DFT results

Compound; Symmetry; Case; Method; Remark; Electron work function [eV]
FeMn2Ni2Pd; P4mm, no. 99; (110) slab, 5.8 Å thick film; HSE06; doubtful: the cells may be in different spin or electronic states, so their differences needn't come from the stated change; 4.27
Ca3Mg2Ag; P4/mmm; (110) surface, 10.5 Å film; HSE06; -; 2.98
AuPt2; P-3m1, no. 164; (0001) slab, 7.0 Å thick film; PBEsol; -; 6.11
Pt4S3Se5; -; nitrogen substitutional on selenium (NSe) (site 4 of 5) in a sheet, doped with 20% nitrogen; r2SCAN; doubtful; 5.23